Computed values

According to DFT-r2SCAN, a Zn atom (bonded to 3 O and 1 H; to 4 O without the defect; 1.70 Å from the defect) at an O vacancy holding two H (charge 0; as two H on metals; the missing O was bonded to 1 In and 2 Ga; nearest metals Ga at 1.8 Å, In at 2.1 Å, Ga at 2.5 Å, Zn at 3.3 Å and Ga at 3.4 Å) in amorphous In-Ga-Zn-O (In:Ga:Zn = 2:3:1) (remark: such values missed their lab check; a learned potential made the glass) has a quadrupole coupling C_Q of ⁶⁷Zn of 19.4 MHz and a field-gradient asymmetry η of 0.65. At the ωB97M-V/SMD//B3LYP-D4 level, the aqueous cleavage of the Zn-O bond of Zn(OH)(H2O)2-OIn(OH)2(H2O) (a cluster model of an oxide of In, Ga, Zn or Sn, such as IGZO or ITO) by water (3 further explicit waters, in pure water, hydrolysis) (remark: this method missed its lab check; the metal has fewer neighbors than in many solids, so may react far more easily than its film; the metal may hold too few waters; ωB97M-V's barriers on metals are below measured ones; forms with a further bridge, which can be much lower, were left out) shows a gas-phase electronic part of the Gibbs energy barrier at 25 °C of 94.3 kJ/mol, a continuum solvation part of the Gibbs energy barrier at 25 °C of -60.9 kJ/mol, a zero-point part of the Gibbs energy barrier at 25 °C of -0.1 kJ/mol, a thermal enthalpy part of the Gibbs energy barrier at 25 °C of -0.3 kJ/mol and an entropic (-TΔS) part of the Gibbs energy barrier at 25 °C of 0.7 kJ/mol. According to LAK on r2SCAN geometries, an O atom (bonded to 3 Ga; 2.70 Å from the defect) at an O vacancy holding two H (charge 0; as two H on metals; the missing O was bonded to 4 Ga; nearest metals Ga at 1.8 Å, Ga at 2.1 Å, Ga at 2.2 Å, Ga at 2.3 Å and Ga at 3.2 Å) in amorphous Ga2O3 (a-Ga2O3) (remark: such values missed their lab check; a learned potential made the glass) has a quadrupole coupling C_Q of ¹⁷O of 5.55 MHz. At the r2SCAN+rVV10 level, the etch step (*O)3SnF + H2O(g) → (*O)2SnF(OH)···*OH (H2O adding across the Sn-O back bond; Sn in place of the reacting Si atom) on α-cristobalite SiO2(101) with 4.9 single silanols per nm² (1.63 nm² cell) (remark: charges from the smooth valence density) shows a Bader charge of the reacting Sn atom at the transition state of 2.58 e and a Bader charge of the reacting H atom at the transition state of 0.65 e. At the B3LYP-D4/C-PCM level, the second transition state in the aqueous cleavage of the Si-Si bond of Si(SiH3)2(OH)-SiH3 (a cluster model of silicon) by NH2O⁻ (3 further explicit waters, etchant at 1 mol/L, associative path; at this point: Si-Si breaks) shows a Si-Si distance (bond to the leaving group) of 3.576 Å and a magnitude of the imaginary frequency of 48 cm-1. According to HSE06 + transition-state theory with r2SCAN prefactors, an O vacancy in amorphous In-Ga-Zn oxide (In:Ga:Zn = 1:4:1) (174-atom sample no. 6) (remark: a learned potential made the glass; not checked against measurements; the highest saddle's energy is only estimated) has a log10 of the defect's diffusivity in cm²/s (charge +2, at 100 °C) of -23.7, a log10 of the defect's diffusivity in cm²/s (charge +2, at 200 °C) of -19.0, a log10 of the defect's diffusivity in cm²/s (charge +2, at 300 °C) of -15.9 and a log10 of the defect's diffusivity in cm²/s (charge +2, at 400 °C) of -13.8. At the r2SCAN ΔSCF on r2SCAN+rVV10 geometries level, a surface Si atom (bonded to Si and 4 Ti, and to Al of the adsorbate; 0.2 Å below the adsorbate-free surface's top heavy atom) beside reacted AlMe2Cl (inserted into a surface bond) on clean (001) face of TiSi2 in the C54 structure (surface concentration Γ = 0.64 nm⁻²) (remark: its lab check passed, but had no case like this; the thin slab distorts; the surface is metastable, as it has a lower form; other products may be lower) shows a core-level Si 2p3/2 binding energy (from the Fermi level, calibrated to one measured line) of 98.81 eV, a core-level Si 2p3/2 binding-energy shift (relative to the substrate's own line) of -0.16 eV, an initial-state part of the Si 2p3/2 shift (relative to the substrate's own line) of -0.05 eV and a final-state (screening) part of the Si 2p3/2 shift (relative to the substrate's own line) of -0.11 eV. At the DFT-r2SCAN level, an O atom (neighbours Zn at 1.90 Å (which has 3 O), Zn at 1.90 Å (3 O), Zn at 1.95 Å (4 O); 2.81 Å from the defect) at an O vacancy holding one H (charge +1; as H on metal; the missing O was bonded to 1 In and 2 Zn; nearest metals In at 1.9 Å, Zn at 2.2 Å, Zn at 2.3 Å, Zn at 3.3 Å and In at 4.1 Å) in InGaZnO4 in a low-density amorphous state at 5.24 g/cm³ (remark: not checked against measurements; a learned potential made the glass; includes a lasting rearrangement of the glass; without the cell's charged background, about 0.2 eV higher per unit of positive charge; with the core hole its sign may differ) shows an initial-state O 1s binding-energy shift (relative to its element's mean in the defect-free film) of -0.25 eV and an initial-state O 1s binding-energy shift (relative to the same atom without the defect) of 0.42 eV. At the harmonic transition-state theory on RPBE//rev-vdW-DF2 level, the reaction Ir(EtCp)* + H* → Ir* + EtCpH* on Si-terminated IrSi(011) (axes b < a < c) (EtCpH: 1-ethylcyclopentadiene) (remark: the saddle is only one stage's, and another may be higher; a much lower path may exist; DFT didn't follow the whole path) shows a log10 of the forward rate constant in s⁻¹ (200 °C, per site at unit coverages) of -17.5, a log10 of the forward rate constant in s⁻¹ (300 °C, per site at unit coverages) of -12.3, a log10 of the forward rate constant in s⁻¹ (400 °C, per site at unit coverages) of -8.7 and a log10 of the backward rate constant in s⁻¹ (300 °C, per site at unit coverages) of 3.1. At the DFT-PBEsol level, Hf2Sr3O7 (Cmc21) (remark: not checked against measurements) shows a static dielectric constant (at 0 K) of 25.0. According to r2SCAN+rVV10, a freestanding ZrO2 membrane with (101) faces and 8 cation layers, derived from the polar oIII polymorph (Pca2_1) (polar axis: c, adsorbed H2O: 2 per face, cell area: 37 Å²) (remark: the same calculation in HSE06 missed its lab check; it may have no barrier to the lower form; sensitive to the arrangement of H; only metastable; the k-mesh can miss a band edge) has an ionisation energy (from the bulk band edge, polarization's positive face) of 4.98 eV and an ionisation energy (from the bulk band edge, polarization's negative face) of 6.92 eV. According to r2SCAN+rVV10, Pca2₁ Hf0.5Zr0.5O2 with 6.25% Al on cation sites, compensated by vacancies on 1.56% of O sites ((001) growth plane, -2% biaxial strain, disorder represented by a single quasi-random Hf15Zr15Al2O63 supercell) has a density of 8.209 g/cm³ and an effective polar phonon frequency of 307 cm-1. According to DFT (LDA), Pca2_1 HfO2:Sc with 6.25% Sc on the cation sublattice and 1.56% compensating plus 1.56% uncompensated V_O on the O sublattice (σ = 0, Hf30Sc2O62 SQS (one configuration), homogeneous P reversal through Pbcm, O anions traversing the metal planes) (remark: the same calculation in r2SCAN+rVV10 missed its lab check; real films switch at far lower fields) has an intrinsic coercive field from the path's steepest slope (forward) of 18.2 MV/cm and an intrinsic coercive field from the path's steepest slope (backward) of 17.6 MV/cm. At the r2SCAN + T-matrix and Boltzmann transport level, Gd on the Si site (Gd_{Si}) in 4H-SiC (P63mc) (4H, Si(k) site, q = -1, defect concentration 1×10²⁰ cm⁻³, free-carrier scattering neglected) (remark: this method missed its lab check on dopants that give free carriers; the defect's scattering is probably a little low) shows a mean phonon-defect scattering rate (2 THz) of 7.0 ns⁻¹, a mean phonon-defect scattering rate (3 THz) of 960 ns⁻¹, a mean phonon-defect scattering rate (4 THz) of 140 ns⁻¹, a mean phonon-defect scattering rate (6 THz) of 66 ns⁻¹, a mean phonon-defect scattering rate (8 THz) of 89 ns⁻¹ and a mean phonon-defect scattering rate (12 THz) of 89 ns⁻¹. At the optB88-vdW//rev-vdW-DF2 level, rock-salt NbC (Fm-3m) (remark: not checked against measurements) shows a harmonic free energy of formation at 200 °C of -0.622 eV/atom, a harmonic free energy of formation at 300 °C of -0.621 eV/atom and a harmonic free energy of formation at 400 °C of -0.620 eV/atom. At the PBE0-D3(BJ)//ωB97X-D3(BJ) level, the reactant complex of the gas-phase oxidative addition Ir(EtCp) + CH3CH2I → Ir(C2H5)(EtCp)I (triplet state) (remark: not checked against measurements; strong spin-orbit coupling is left out) shows an enthalpy at 298 K relative to the separated reactants of -151.3 kJ/mol. According to PBEsol + transition-state theory with r2SCAN vibrations, the Al adatom on Al/Cu-terminated D513 Cu2Al3(10-10) (most stable termination, unreconstructed) (remark: the same calculation in r2SCAN missed its lab check on pure metals' adatoms; this ideal face wouldn't be stable in equilibrium) has a log10 of the defect's own diffusion coefficient in cm²/s at 300 °C (along [010]) of -11.0. According to r2SCAN + Boltzmann transport, B19 AuCd (Pmma) (remark: this method missed its lab check) has a phonon-limited resistivity at 373 K (along a) of 8.67 μΩ cm, a phonon-limited resistivity at 373 K (along b) of 10.5 μΩ cm, a phonon-limited resistivity at 373 K (along c) of 10.3 μΩ cm and a phonon-limited resistivity at 373 K (averaged over directions) of 9.75 μΩ cm. According to r2SCAN-D4/SMD//B3LYP-D4, the Si–C bond-breaking reaction of Si(CH2SiH3)2(OH)-CH2SiH3 (a cluster modeling SiC or SiCO) with F⁻ in water (explicit solvation by 3 further H2O, 1 mol dm⁻³ etchant, by an associative mechanism) (remark: this method missed its lab check; in ωB97M-V/SMD it lies below a neighboring minimum, so is no barrier from that side) has a Gibbs energy of the first transition state relative to the separated reactants (Si-F forms, 25 °C) of 61.8 kJ/mol. At the r2SCAN+rVV10 level, the reaction GeH3CH3(g) → GeH2CH3* + H* (dissociative adsorption) at the two atoms of one dimer (bare Si and bare Si) on otherwise Cl-covered Si(001)-2×1 (2.36 nm² cell) shows a Ge-Si distance at the transition state (a bond that the reaction forms) of 3.06 Å, a H-Si distance at the transition state (a bond that the reaction forms) of 1.55 Å, a Ge-H distance at the transition state (a bond that the reaction breaks) of 1.93 Å and a lower bound on the transition state's imaginary frequency of 176 cm-1. According to r2SCAN+rVV10, TiCl4 adsorbed on fluorinated rutile SnO2(110) with 4.7 terminal and 4.7 bridging F per nm² (molecular adsorption, coverage 0.78 nm⁻²) (remark: not checked against measurements; the gap nearly closes, so it's sensitive to the cell and method; depends on the slab's thickness) has an adsorption energy (negative if bound) of -0.56 eV. According to r2SCAN+rVV10//rev-vdW-DF2, the decomposition of the TaCl adsorbate to Ta and Cl adatoms on aluminum-terminated Al3Ta(110) (remark: this method puts whole depositions too far uphill) has a reaction energy (each species adsorbed separately) of 1.04 eV. At the harmonic transition-state theory on optB88-vdW//rev-vdW-DF2 level, the reaction MoOCl2* → MoCl2* + O* on Mo(110) (remark: the same calculation in rev-vdW-DF2 missed its lab check on barriers; the saddle has no imaginary mode on a rigid slab) shows a log10 of the forward rate constant in s⁻¹ (200 °C) of 10.3, a log10 of the forward rate constant in s⁻¹ (300 °C) of 10.6, a log10 of the forward rate constant in s⁻¹ (400 °C) of 10.9 and a log10 of the backward rate constant in s⁻¹ (300 °C, per site at unit coverages) of 4.4. At the transition-state theory on rev-vdW-DF2//r2SCAN+rVV10 (no better than guessing on published processes) level, the initial uptake of HfI4 after the inhibitor (dimethylamino)trimethylsilane (100 Pa; a full layer wherever it stays) on clean W(110) vs. a-Si3N4, σ(NH2) = 4.3 nm⁻², σ(NH) = 4.3 nm⁻² (p_precursor = 10 Pa) (remark: this method missed its lab check on sticking probabilities; first steps on ideal surfaces, not a film's selectivity; one patch of a glass that a learned potential made; the slab has a lower form; this approach missed its lab check on selectivity; uptake on Si3N4 may be too high; uptake on W(110) is rough) shows a log10 of the uptake rate on W(110) over that on Si3N4 (150 °C) of -3.4, a log10 of the uptake rate on W(110) over that on Si3N4 (250 °C) of -3.7 and a log10 of the uptake rate on W(110) over that on Si3N4 (350 °C) of -3.8.